DFT results

wurtzite aluminum nitride (space group P6₃mc), pair made of a Ti dopant on an Al site and a Mg dopant on an Al site (Ti_Al–Mg_Al), charge -1, spin 1/2, about Cs symmetry, nucleus: Al with 4 N at 1.85 to 1.89 Å, 3.03 Å from the atom with the most spin, mean of 2 alike by PBEsol on HSE06 geometries (remark: the isotropic part lacks core polarization) -> ²⁷Al isotropic hyperfine coupling constant 18.7 MHz, ²⁷Al anisotropic hyperfine constant b (A∥ = a + 2b) 0.64 MHz
theta-aluminium oxide, pair made of an O vacancy and a Mg dopant on an Al site (V_O–Mg_Al), charge 0, spin 1/2, on the O site with 3 Al at a mean 1.83 Å and the Al site with 6 O at a mean 1.93 Å, about C1 symmetry, nucleus: Al with 3 O at 1.74 to 1.78 Å, with the most spin by PBEsol on HSE06 geometries (remark: this charge is never the stable one; the isotropic part lacks core polarization) -> ²⁷Al isotropic hyperfine coupling constant 523 MHz, ²⁷Al anisotropic hyperfine constant b (A∥ = a + 2b) 29.0 MHz